DFT results

Task: estimate the DFT (PBEsol) result for Ga4BAs5 (space group I-4m2) (+2% uniaxial strain along [100]).
Answer: mean atomic volume 20.9 A^3/atom

Task: estimate the PET-OMAD-S (machine-learned potential) result for CsBr (caesium bromide) (space group R3m).
Answer: mean atomic volume 46.1 A^3/atom